We ran r2SCAN+rVV10 with HSE06 band edges on a HfN(100)/CuInO₂(01-12) Schottky contact (remark: this method failed a lab check: a barrier's change between two metals on one substrate) and found that its n-type Schottky barrier is -0.225 eV and its p-type Schottky barrier is 1.91 eV.

We ran r2SCAN+rVV10 with HSE06 band edges on a MnPt(001)/Ba₂ZrO₄(001) Schottky contact (remark: this method failed a lab check: a barrier's change between two metals on one substrate) and found that its n-type Schottky barrier is 3.27 eV and its p-type Schottky barrier is 1.34 eV.

When an YH₂(111)/La₄Ti₃O₁₂(0001) Schottky contact is calculated with r2SCAN+rVV10 with HSE06 band edges (remark: this method failed a lab check: a barrier's change between two metals on one substrate), the n-type Schottky barrier is 0.349 eV and the p-type Schottky barrier is 4.15 eV.

We ran r2SCAN+rVV10 with HSE06 band edges on Ti(0001) bonded to MgO(001) and found that its n-type Schottky barrier is 1.96 eV.